Relaxed structures from a DFT study of an O vacancy near the interface of SiO2 on the polar faces of Al0.25Ga0.75N

They can include metastable forms and reference structures, such as a clean host or a free molecule. Learned potentials proposed many of the starting structures, and made any amorphous part.

A periodic cell (Al20Ga59H6N75O72Si33, charge +2), relaxed in r2SCAN:
265
Lattice="11.4786 0 0 -0.4415 11.4701 0 0.8757 -0.6175 24.9292" pbc="T T T"
N 8.45 7.167 0.473
N 9.398 4.112 0.64
N 4.602 11.009 0.596
N 6.222 4.878 0.733
N 3.261 5.691 0.727
N 0.137 6.382 0.734
N 5.363 7.916 0.657
N 2.274 8.722 0.719
N 1.9 0.232 0.752
N 7.226 1.872 0.841
N 1.045 3.309 0.795
N 10.763 9.507 0.834
N 7.756 10.296 0.847
N 10.408 1.072 0.86
N 4.132 2.635 0.957
Ga 8.027 5.365 1.242
Ga 3.73 0.786 1.331
Ga 11.143 4.612 1.34
Ga 10.265 7.662 1.255
Ga 7.194 8.49 1.327
Ga 4.097 9.278 1.34
Ga 6.771 0.065 1.362
Al 0.636 1.548 1.393
Ga 9.034 2.336 1.362
Ga 2.786 3.906 1.429
Al 5.003 6.143 1.387
Ga 1.867 6.918 1.428
Al 1.025 9.979 1.417
Al 9.479 10.807 1.412
Ga 5.913 3.137 1.486
N 8.032 5.412 3.221
N 10.262 7.681 3.219
N 6.762 0.06 3.3
N 3.711 0.81 3.286
N 0.645 1.588 3.263
N 8.983 2.359 3.306
N 11.168 4.637 3.272
N 4.994 6.191 3.277
N 1.953 6.955 3.345
N 7.141 8.45 3.258
N 4.103 9.192 3.285
N 1.082 9.944 3.277
N 9.438 10.757 3.284
N 5.91 3.175 3.395
N 2.806 3.96 3.35
Ga 1.944 0.297 3.92
Ga 10.333 1.085 3.912
Ga 4.126 2.617 3.947
Ga 1.028 3.38 3.938
Ga 9.385 4.162 3.916
Al 6.317 4.942 3.921
Al 3.263 5.697 3.949
Ga 0.131 6.425 3.919
Ga 8.5 7.183 3.902
Al 5.42 7.95 3.908
Al 2.371 8.719 3.945
Ga 10.75 9.464 3.902
Ga 7.654 10.249 3.92
Ga 7.217 1.846 3.961
Ga 4.572 10.999 3.955
N 1.933 0.316 5.844
N 10.32 1.085 5.844
N 6.323 4.948 5.811
N 3.234 5.723 5.833
N 8.516 7.218 5.846
N 5.412 7.997 5.802
N 2.4 8.709 5.846
N 10.761 9.483 5.831
N 7.193 1.815 5.892
N 4.114 2.62 5.88
N 0.989 3.411 5.864
N 9.437 4.185 5.857
N 0.172 6.418 5.87
N 7.619 10.285 5.87
N 4.595 10.985 5.902
Al 1.921 6.949 6.445
Al 6.766 0.067 6.491
Ga 3.697 0.819 6.497
Ga 0.607 1.598 6.485
Ga 8.982 2.371 6.456
Ga 5.899 3.163 6.491
Ga 2.775 3.925 6.463
Al 11.175 4.661 6.463
Ga 8.078 5.434 6.522
Ga 5.013 6.216 6.525
Ga 10.29 7.714 6.481
Ga 7.176 8.483 6.511
Al 4.14 9.23 6.477
Ga 1.046 10.003 6.477
Ga 9.424 10.761 6.461
N 11.179 4.644 8.342
N 1.924 6.94 8.339
N 6.761 0.092 8.383
N 3.669 0.868 8.445
N 0.643 1.561 8.419
N 8.979 2.369 8.372
N 5.865 3.213 8.442
N 2.805 3.9 8.39
N 10.272 7.751 8.419
N 4.177 9.217 8.383
N 1.061 10.072 8.43
N 9.437 10.754 8.392
N 8.036 5.426 8.472
N 5.06 6.23 8.509
N 7.136 8.466 8.469
Al 4.114 2.664 8.938
Ga 2.377 8.741 8.93
Al 1.946 0.349 9.048
Ga 10.306 1.089 8.985
Ga 7.211 1.895 9.024
Ga 1.03 3.374 9.046
Ga 9.414 4.148 9.032
Ga 3.272 5.664 9.039
Ga 0.112 6.44 8.954
Ga 7.658 10.267 9.012
Ga 4.565 11.028 9.032
Al 6.322 4.939 9.141
Ga 8.513 7.222 9.118
Ga 10.774 9.518 9.085
Al 5.425 7.995 9.159
N 4.079 2.724 10.771
N 10.301 1.113 10.889
N 9.431 4.097 10.945
N 0.148 6.476 10.875
N 2.36 8.676 10.866
N 7.691 10.286 10.929
N 1.977 0.373 10.989
N 7.259 1.912 10.969
N 0.996 3.301 10.987
N 3.203 5.712 11.021
N 4.532 11.022 11.031
N 6.316 4.938 11.105
N 8.534 7.236 11.056
N 5.348 8.082 11.145
N 10.824 9.565 11.081
Al 1.87 6.94 11.188
Ga 6.796 0.117 11.527
Ga 3.777 0.991 11.45
Ga 11.201 4.661 11.53
Ga 9.437 10.822 11.529
Al 0.554 1.535 11.562
Al 9.02 2.361 11.569
Ga 5.824 3.09 11.557
Al 3.945 9.329 11.641
Ga 1.169 10.038 11.592
Ga 2.749 3.886 11.661
Ga 8.165 5.405 11.68
Ga 7.223 8.536 11.698
Ga 4.969 6.224 11.791
Ga 10.329 7.73 11.75
O 5.11 2.076 13.023
O 2.577 9.762 13.112
O 11.741 0.969 13.19
H 2.796 3.795 13.182
O 6.995 -0.044 13.296
O 9.322 2.136 13.264
O 11.421 5.119 13.272
H 10.549 7.847 13.262
O 8.723 5.294 13.397
O 7.557 8.918 13.465
O 4.933 6.167 13.627
O 9.132 11.036 13.76
Si 10.322 1.092 13.963
Si 7.552 10.417 14.035
Si 10.118 5.248 14.194
Si 5.241 2.426 14.601
O 6.38 3.601 14.733
Si 3.032 9.406 14.666
O 4.425 10.209 14.692
O 3.26 7.825 14.763
Si 4.129 6.46 14.983
O 3.767 2.81 15.158
O 10.16 4.021 15.245
O 10.164 6.563 15.191
O 2.987 5.326 15.275
O 5.752 1.182 15.474
O 10.658 1.467 15.503
O 6.938 10.512 15.553
O 1.165 3.279 15.699
Si 5.407 11.066 15.66
Si 2.691 3.822 15.807
O 7.781 5.676 15.918
O 2.038 9.777 15.924
Si 11.077 2.967 16.017
Si 7.131 4.168 16.054
O 5.073 6.676 16.329
Si 9.008 6.71 16.287
O 8.715 8.315 16.518
O 8.121 3.072 16.713
O 11.052 9.55 16.701
O 4.728 10.791 17.097
O 5.938 4.354 17.153
Si 1.082 9.739 17.21
O 2.962 3.854 17.39
Si 9.545 9.415 17.364
O 10.61 3.053 17.587
Si 5.615 5.858 17.648
O 8.706 10.786 17.594
O 9.508 6.245 17.766
Si 9.041 2.999 18.053
O 1.696 -0.439 18.172
O 6.936 6.358 18.497
O 1.662 8.528 18.45
Si 5.272 -0.309 18.642
Si 3.164 4.697 18.714
O 4.38 5.762 18.695
O 8.777 1.615 18.838
Si 8.41 0.055 18.87
Si 8.44 5.827 18.914
O 9.963 8.99 18.88
O 6.819 -0.116 18.972
O 8.579 4.214 19.049
O 1.831 5.641 18.954
O 4.407 1.002 19.054
O 4.208 9.768 19.304
Si 1.47 7.057 19.562
Si 2.816 9.167 19.742
Si 1.507 -0.098 19.778
O 3.407 3.562 19.819
O 2.072 1.355 20.133
Si 3.586 1.982 20.082
O 11.477 -0.381 20.232
Si 9.882 9.943 20.204
O 8.513 10.777 20.211
O 8.904 6.554 20.286
O 11.57 6.97 20.351
O 2.71 7.704 20.421
O 1.969 10.249 20.545
Si 10.128 7.216 21.092
O 10.007 8.812 21.338
O 4.399 2 21.46
O 5.791 -0.194 22.073
Si 5.238 1.22 22.573
O 10.057 6.552 22.593
O 5.897 8.627 23.058
O 1.598 0.152 23.235
O 11.432 4.346 23.221
O 5.412 4.58 23.208
O 10.417 1.892 23.317
O 8.779 4.033 23.34
O 2.715 4.647 23.333
O 1.725 7.294 23.333
O 6.349 2.093 23.36
O 7.318 6.269 23.373
O 3.05 9.596 23.44
Ga 5.93 10.369 23.522
O 8.116 -0.575 23.579
O 4.348 6.849 23.611
O 8.524 8.339 23.554
O 10.255 10.272 23.608
O 4.1 0.738 23.694
Ga 6.998 3.811 23.718
Ga 1.167 5.556 23.725
Si 8.882 6.775 23.688
Ga 11.379 0.464 23.816
Si 10.231 3.427 23.751
Si 6.086 7.279 23.831
Si 2.936 -0.361 23.914
Si 4.108 5.122 23.887
Si 3.011 8.031 23.906
Si 8.781 9.85 24.014
H 8.048 1.22 24.747
H 1.98 2.749 24.702
H 11.6 8.971 24.74
H 5.095 2.048 24.872

A periodic cell (Al20Ga59H6N75O72Si33, charge +2), relaxed in r2SCAN:
265
Lattice="11.4786 0 0 -0.4415 11.4701 0 0.8757 -0.6175 24.9292" pbc="T T T"
N 8.568 7.16 0.499
N 4.588 10.96 0.543
N 9.415 4.089 0.626
N 5.403 7.839 0.582
N 1.855 0.298 0.678
N 6.254 4.899 0.727
N 3.25 5.74 0.731
N 0.158 6.394 0.732
N 7.226 1.855 0.805
N 1.048 3.336 0.777
N 2.208 8.784 0.768
N 7.767 10.285 0.845
N 10.418 1.074 0.863
N 4.128 2.636 0.939
N 10.762 9.535 0.871
Ga 6.758 0.041 1.325
Ga 3.748 0.781 1.31
Ga 11.153 4.636 1.334
Ga 8.071 5.37 1.255
Ga 10.317 7.678 1.305
Ga 7.212 8.457 1.295
Ga 4.101 9.218 1.274
Al 0.634 1.6 1.408
Ga 9.021 2.341 1.378
Ga 5.923 3.142 1.45
Ga 2.788 3.933 1.412
Al 5.011 6.144 1.393
Al 9.473 10.803 1.443
Ga 1.85 6.961 1.465
Al 1.005 10.04 1.452
N 8.05 5.414 3.22
N 7.152 8.443 3.234
N 4.115 9.178 3.243
N 6.761 0.059 3.267
N 3.713 0.81 3.254
N 0.648 1.605 3.263
N 8.987 2.361 3.304
N 2.813 3.971 3.333
N 11.175 4.648 3.268
N 5.004 6.185 3.274
N 10.285 7.695 3.252
N 1.084 9.983 3.299
N 9.441 10.769 3.3
N 5.922 3.178 3.362
N 1.958 6.968 3.368
Ga 1.951 0.322 3.938
Ga 10.338 1.094 3.932
Ga 4.136 2.625 3.929
Ga 1.038 3.4 3.946
Ga 9.399 4.165 3.927
Al 6.33 4.941 3.919
Ga 0.14 6.43 3.946
Ga 8.513 7.19 3.911
Al 5.431 7.948 3.899
Al 2.384 8.737 3.944
Ga 10.758 9.48 3.93
Ga 7.65 10.247 3.914
Ga 4.576 10.987 3.93
Ga 7.215 1.843 3.952
Al 3.272 5.705 3.955
N 1.943 0.331 5.85
N 6.336 4.949 5.804
N 3.245 5.725 5.833
N 8.526 7.223 5.849
N 5.422 8 5.791
N 2.41 8.72 5.842
N 10.772 9.492 5.848
N 10.33 1.094 5.852
N 7.201 1.816 5.879
N 4.124 2.625 5.86
N 1 3.42 5.866
N 9.449 4.188 5.86
N 0.182 6.422 5.885
N 7.626 10.287 5.86
N 4.602 10.987 5.878
Al 6.773 0.068 6.486
Ga 3.711 0.826 6.498
Ga 0.617 1.61 6.504
Ga 8.988 2.376 6.467
Ga 5.907 3.165 6.491
Ga 2.788 3.929 6.473
Al 11.186 4.666 6.48
Ga 8.088 5.437 6.53
Ga 5.025 6.218 6.529
Al 1.934 6.955 6.45
Ga 10.3 7.72 6.499
Ga 7.183 8.485 6.518
Al 4.152 9.233 6.477
Ga 1.059 10.015 6.49
Ga 9.429 10.768 6.472
N 1.937 6.94 8.336
N 6.773 0.094 8.373
N 3.681 0.875 8.437
N 0.654 1.569 8.43
N 8.989 2.374 8.377
N 5.874 3.215 8.436
N 2.815 3.902 8.396
N 11.189 4.65 8.353
N 10.287 7.757 8.429
N 4.191 9.218 8.377
N 1.075 10.082 8.437
N 9.447 10.76 8.395
N 8.048 5.429 8.473
N 5.072 6.23 8.507
N 7.146 8.468 8.47
Ga 2.389 8.74 8.93
Ga 10.315 1.092 9.002
Ga 7.22 1.896 9.029
Al 4.126 2.666 8.95
Ga 9.426 4.154 9.05
Ga 0.128 6.446 8.971
Ga 7.669 10.27 9.02
Ga 4.575 11.032 9.033
Al 1.962 0.359 9.063
Ga 1.038 3.382 9.068
Al 6.335 4.94 9.149
Ga 3.284 5.669 9.053
Ga 8.526 7.225 9.128
Ga 10.785 9.527 9.103
Al 5.436 7.994 9.17
N 4.093 2.726 10.78
N 10.312 1.116 10.899
N 0.166 6.481 10.889
N 2.373 8.672 10.853
N 7.708 10.285 10.929
N 1.995 0.386 11.003
N 7.27 1.911 10.968
N 1 3.311 11.007
N 9.442 4.104 10.96
N 3.219 5.714 11.032
N 4.545 11.024 11.011
N 6.334 4.934 11.102
N 8.551 7.237 11.06
N 10.84 9.575 11.092
Al 1.888 6.944 11.213
N 5.359 8.071 11.156
Ga 6.806 0.113 11.519
Ga 3.807 0.996 11.485
Al 0.562 1.541 11.584
Al 9.029 2.367 11.575
Ga 5.839 3.091 11.572
Ga 11.206 4.673 11.568
Al 3.958 9.331 11.644
Ga 1.196 10.043 11.585
Ga 9.447 10.829 11.567
Ga 2.762 3.887 11.674
Ga 8.174 5.409 11.701
Ga 7.236 8.534 11.7
Ga 4.989 6.206 11.825
Ga 10.343 7.736 11.766
O 5.134 2.055 13.024
O 2.683 9.774 13.06
O 11.728 0.984 13.208
H 2.799 3.788 13.192
O 6.947 -0.097 13.284
O 9.309 2.149 13.27
O 11.391 5.176 13.299
H 10.55 7.864 13.278
O 8.703 5.315 13.424
O 7.581 8.902 13.463
O 4.997 5.999 13.651
O 9.108 11.052 13.734
Si 10.307 1.108 13.98
Si 7.535 10.402 14.031
Si 10.092 5.291 14.239
Si 5.25 2.392 14.617
O 3.352 7.737 14.562
Si 3.024 9.308 14.621
O 6.394 3.56 14.77
O 4.369 10.147 14.863
Si 4.149 6.373 14.972
O 3.755 2.766 15.118
O 10.116 6.601 15.241
O 10.159 4.049 15.268
O 2.981 5.274 15.286
O 5.73 1.132 15.482
O 10.616 1.49 15.519
O 6.936 10.483 15.544
O 1.154 3.259 15.723
O 1.832 9.499 15.692
Si 5.408 11.025 15.742
Si 2.696 3.765 15.821
Si 11.06 2.982 16.045
O 7.765 5.699 15.969
Si 7.127 4.179 16.087
O 5.01 6.628 16.369
Si 8.988 6.751 16.372
O 8.748 8.357 16.664
O 10.948 9.86 16.652
O 8.125 3.094 16.756
Si 0.943 9.273 17.035
O 5.918 4.328 17.169
O 4.879 10.793 17.237
O 3.03 3.736 17.389
Si 9.535 9.564 17.426
O 10.6 3.08 17.616
O 0.798 7.729 17.6
Si 5.535 5.803 17.702
O 8.513 10.8 17.694
O 9.447 6.245 17.848
Si 9.036 3.023 18.101
O 1.713 10.05 18.268
O 6.85 6.32 18.563
Si 3.047 4.619 18.712
O 4.309 5.641 18.749
Si 5.243 -0.212 18.758
O 1.693 5.494 18.837
O 8.795 1.653 18.91
O 10.133 9.278 18.93
Si 8.352 0.115 19
O 4.275 1.092 18.992
Si 8.365 5.822 18.979
Si 1.18 7.004 19.022
O 8.544 4.213 19.113
O 6.758 0.053 19.228
Si 2.585 9.492 19.537
O 4.112 9.992 19.519
O 2.407 7.895 19.634
O 3.152 3.5 19.87
O 11.474 6.915 20.143
Si 3.578 1.984 20.155
O 8.561 10.865 20.314
O 8.82 6.551 20.362
Si 9.935 10.034 20.351
O 2.222 1.237 20.706
O 11.497 -0.325 20.814
O 1.959 10.078 20.927
Si 10.156 7.188 21.018
Si 1.538 -0.096 21.246
O 4.671 2.109 21.332
O 9.988 8.768 21.343
O 5.839 -0.109 22.258
Si 5.272 1.342 22.587
O 10.256 6.541 22.559
O 1.582 0.013 22.988
O 6.041 8.364 22.988
O 10.565 1.887 23.233
O 8.838 3.86 23.262
O 11.502 4.319 23.262
O 2.738 4.71 23.309
O 6.183 2.418 23.399
O 5.564 5.337 23.377
O 7.666 6.14 23.378
O 1.461 7.465 23.43
O 3.068 9.656 23.467
Ga 5.95 10.145 23.46
O 7.668 10.786 23.547
O 3.953 0.914 23.557
O 4.002 7.026 23.602
O 8.657 8.295 23.572
O 10.288 10.253 23.615
Si 10.294 3.393 23.736
Ga 7.094 4.017 23.715
Ga 1.138 5.639 23.689
Si 9.138 6.781 23.695
Si 6.252 6.973 23.726
Si 2.982 -0.32 23.879
Ga 11.321 0.441 23.87
Si 4.008 5.399 23.927
Si 2.829 8.108 23.955
Si 8.813 9.809 24.019
H 8.063 1.225 24.711
H 1.978 2.803 24.687
H 11.61 8.952 24.776
H 5.105 2.105 24.857

A periodic cell (Al20Ga59H6N75O72Si33, charge +1, net moment 1 μB), relaxed in r2SCAN:
265
Lattice="11.4786 0 0 -0.4415 11.4701 0 0.8757 -0.6175 24.9292" pbc="T T T"
N 8.477 7.148 0.441
N 9.423 4.101 0.612
N 5.387 7.913 0.647
N 4.62 11.018 0.577
N 1.878 0.254 0.653
N 6.245 4.874 0.73
N 3.29 5.691 0.713
N 0.164 6.392 0.702
N 2.301 8.728 0.696
N 10.426 1.069 0.835
N 7.247 1.866 0.834
N 1.061 3.317 0.769
N 10.78 9.508 0.817
N 7.782 10.29 0.832
N 4.135 2.626 0.937
Ga 8.052 5.363 1.237
Ga 10.283 7.654 1.242
Ga 3.752 0.785 1.333
Ga 11.164 4.628 1.321
Ga 7.223 8.472 1.317
Ga 4.124 9.278 1.334
Ga 6.794 0.06 1.363
Al 0.649 1.571 1.378
Ga 9.042 2.349 1.372
Ga 2.802 3.912 1.421
Al 5.027 6.144 1.382
Ga 1.89 6.92 1.415
Al 1.042 9.979 1.383
Al 9.497 10.793 1.417
Ga 5.924 3.131 1.477
N 0.66 1.589 3.239
N 8.05 5.409 3.214
N 10.281 7.682 3.207
N 1.102 9.954 3.245
N 6.779 0.059 3.295
N 3.719 0.81 3.273
N 9.001 2.36 3.301
N 2.821 3.963 3.34
N 11.185 4.64 3.255
N 5.012 6.19 3.27
N 1.972 6.96 3.334
N 7.159 8.449 3.251
N 4.122 9.192 3.278
N 9.456 10.76 3.278
N 5.923 3.173 3.385
Ga 1.954 0.298 3.915
Ga 10.35 1.086 3.915
Ga 4.138 2.62 3.945
Ga 1.043 3.386 3.931
Ga 9.406 4.167 3.916
Al 6.335 4.941 3.916
Al 3.28 5.701 3.943
Ga 0.149 6.428 3.913
Ga 8.52 7.183 3.899
Al 5.439 7.948 3.905
Al 2.388 8.723 3.934
Ga 10.771 9.462 3.894
Ga 7.67 10.245 3.922
Ga 7.231 1.847 3.96
Ga 4.588 10.996 3.951
N 1.944 0.317 5.835
N 10.336 1.085 5.841
N 6.339 4.946 5.805
N 3.248 5.722 5.826
N 8.532 7.217 5.844
N 5.427 7.996 5.796
N 2.412 8.711 5.835
N 10.778 9.483 5.823
N 7.208 1.814 5.889
N 4.126 2.621 5.875
N 1.002 3.411 5.857
N 9.454 4.183 5.856
N 0.188 6.416 5.864
N 7.635 10.284 5.869
N 4.609 10.985 5.896
Al 1.935 6.949 6.439
Al 6.781 0.066 6.489
Ga 3.708 0.819 6.494
Ga 0.622 1.6 6.489
Ga 8.997 2.371 6.459
Ga 5.912 3.162 6.489
Ga 2.787 3.926 6.464
Al 11.19 4.662 6.464
Ga 8.093 5.433 6.521
Ga 5.027 6.215 6.524
Ga 10.307 7.713 6.48
Ga 7.19 8.48 6.511
Al 4.154 9.228 6.472
Ga 1.059 10.005 6.478
Ga 9.44 10.76 6.461
N 11.191 4.646 8.343
N 1.937 6.937 8.329
N 6.774 0.09 8.377
N 3.677 0.87 8.437
N 0.654 1.563 8.423
N 8.991 2.369 8.374
N 5.874 3.211 8.438
N 2.812 3.899 8.391
N 10.288 7.752 8.419
N 4.191 9.212 8.376
N 1.075 10.077 8.431
N 9.45 10.754 8.391
N 8.048 5.424 8.469
N 5.071 6.226 8.506
N 7.147 8.463 8.469
Al 4.122 2.662 8.939
Ga 2.388 8.736 8.923
Ga 10.317 1.087 8.992
Ga 7.22 1.893 9.022
Ga 9.427 4.15 9.036
Ga 3.282 5.665 9.043
Ga 0.128 6.441 8.959
Ga 7.67 10.264 9.011
Ga 4.573 11.028 9.025
Al 1.959 0.354 9.057
Ga 1.036 3.376 9.056
Al 6.333 4.936 9.139
Ga 8.526 7.221 9.117
Ga 10.786 9.52 9.091
Al 5.436 7.989 9.163
N 4.085 2.723 10.769
N 10.307 1.113 10.895
N 0.165 6.476 10.881
N 2.371 8.669 10.851
N 7.704 10.279 10.926
N 1.986 0.384 11
N 7.264 1.907 10.966
N 0.994 3.305 10.999
N 9.439 4.099 10.95
N 3.213 5.709 11.025
N 4.54 11.021 11.007
N 6.328 4.929 11.094
N 8.549 7.232 11.054
N 10.836 9.569 11.086
Al 1.886 6.941 11.206
N 5.357 8.066 11.155
Ga 6.8 0.107 11.509
Ga 3.799 0.993 11.482
Ga 9.444 10.823 11.546
Al 0.555 1.537 11.581
Al 9.022 2.363 11.565
Ga 5.83 3.086 11.557
Ga 11.203 4.669 11.554
Al 3.956 9.33 11.636
Ga 1.19 10.04 11.579
Ga 2.756 3.882 11.66
Ga 8.167 5.403 11.681
Ga 7.234 8.528 11.696
Ga 4.983 6.199 11.81
Ga 10.342 7.731 11.754
O 5.102 2.043 13.008
O 2.675 9.793 13.057
O 11.714 0.992 13.211
H 2.786 3.785 13.18
O 6.931 -0.107 13.278
O 9.292 2.146 13.263
O 11.372 5.165 13.292
H 10.546 7.853 13.267
O 8.68 5.3 13.41
O 7.57 8.898 13.465
O 4.979 5.964 13.637
O 9.093 11.051 13.744
Si 10.288 1.105 13.974
Si 7.522 10.399 14.029
Si 10.069 5.285 14.221
O 3.319 7.713 14.488
Si 5.217 2.381 14.598
Si 3.009 9.286 14.603
O 6.366 3.546 14.741
Si 4.113 6.359 14.937
O 4.362 10.101 14.88
O 3.727 2.761 15.116
O 10.084 6.603 15.217
O 10.13 4.054 15.264
O 2.946 5.264 15.275
O 5.695 1.117 15.456
O 10.585 1.49 15.518
O 6.918 10.485 15.543
O 1.12 3.253 15.714
O 1.828 9.442 15.692
Si 5.386 11.016 15.738
Si 2.662 3.757 15.814
O 7.718 5.713 15.927
Si 11.025 2.983 16.039
Si 7.085 4.191 16.051
O 4.959 6.648 16.336
Si 8.95 6.751 16.34
O 10.949 9.826 16.638
O 8.082 3.117 16.738
O 8.729 8.357 16.655
Si 0.934 9.226 17.034
O 5.86 4.339 17.117
O 4.854 10.819 17.235
O 2.977 3.729 17.386
Si 9.534 9.554 17.416
O 10.556 3.086 17.609
O 0.77 7.687 17.613
Si 5.477 5.812 17.66
O 8.53 10.805 17.678
O 9.399 6.22 17.808
Si 8.988 3.037 18.085
O 1.707 10.005 18.261
O 6.794 6.328 18.508
Si 3.014 4.604 18.715
O 4.255 5.651 18.71
Si 5.246 -0.258 18.776
O 8.738 1.661 18.881
O 1.65 5.458 18.881
Si 8.302 5.83 18.938
O 10.132 9.273 18.921
Si 8.357 0.108 18.986
O 4.303 1.048 19.074
O 8.489 4.223 19.1
Si 1.125 6.968 19.051
O 6.771 -0.02 19.223
Si 2.58 9.45 19.53
O 4.119 9.908 19.473
O 2.348 7.862 19.664
O 3.181 3.486 19.863
O 11.394 6.879 20.148
Si 3.614 1.985 20.21
O 8.725 6.612 20.292
Si 9.953 10.037 20.343
O 8.598 10.896 20.299
O 11.536 -0.341 20.796
O 2.249 1.246 20.751
O 2 10.082 20.913
Si 10.06 7.184 21.002
Si 1.571 -0.106 21.258
O 9.967 8.771 21.333
O 4.704 2.162 21.387
O 5.799 -0.173 22.117
O 10.037 6.509 22.515
Si 5.318 1.278 22.562
O 1.605 -0.038 22.985
O 5.938 8.624 23.053
O 10.503 1.921 23.226
O 11.463 4.367 23.207
O 5.425 4.533 23.194
O 8.806 4.013 23.314
O 2.738 4.651 23.323
O 1.778 7.324 23.286
O 6.414 2.069 23.442
O 7.331 6.244 23.362
O 3.158 9.606 23.436
O 3.994 0.856 23.537
O 8.55 8.311 23.548
Ga 5.973 10.364 23.521
O 7.726 10.881 23.549
Si 8.908 6.741 23.649
O 4.39 6.837 23.591
O 10.287 10.246 23.586
Si 10.267 3.444 23.726
Ga 7.029 3.823 23.725
Ga 1.198 5.588 23.686
Ga 11.29 0.46 23.842
Si 6.12 7.274 23.823
Si 3.022 -0.38 23.859
Si 4.137 5.109 23.875
Si 3.071 8.025 23.884
Si 8.805 9.817 24.004
H 8.053 1.226 24.741
H 2.007 2.785 24.679
H 11.612 8.958 24.723
H 5.116 2.053 24.855
